We ran DD-RSH-CAM on B replacing Ge in cristobalite-like GeSe2 [I-42d] and found that its distance from the B atom to its nearest neighbour, Se (charge +1) is 1.92 Å, its displacement of the B atom from the lattice site (charge +1) is 0.66 Å, its distance from the B atom to its nearest neighbour, Se (charge -1) is 2.05 Å and its displacement of the B atom from the lattice site (charge -1) is 0.01 Å. When interstitial B in α-GeSe [Pnma] is calculated with r2SCAN+rVV10 (remark: this charge state isn't settled), the distance from the B atom to its nearest neighbour, Se (charge +3) is 2.08 Å, the distance from the B atom to its nearest neighbour, Se (charge +1) is 2.06 Å and the distance from the B atom to its nearest neighbour, Se (charge 0) is 2.06 Å. We ran HSE06 on B replacing Se in orthorhombic AsGeSe [Pnna] and found that its distance from the B atom to its nearest neighbour, Se (charge -3) is 2.11 Å and its displacement of the B atom from the lattice site (charge -3) is 0.80 Å.